We ran RPBE//r2SCAN+rVV10 on the reaction O(surface) + Br2(g) → 2 Br(surface) + 1/2 O2(g) on rearranged form of bare monoclinic ZrO2(001), after replacing 0.9 O per nm² by 2 Br each (1.07 nm² cell) (remark: not checked against measurements) and found that its mean reaction energy (from zero up to this coverage) is -0.59 eV.